Simulation summary

At the BEEF-vdW level, AgCaLaZn (P4mm) (remark: doubtful) shows an average Fermi velocity of 2.940 10⁵ m/s. At the SOGGA level, In2PbSn (I-4m2) (+2% strain along [010], no Poisson relaxation) (remark: doubtful) shows an average Fermi velocity of 9.779 10⁵ m/s.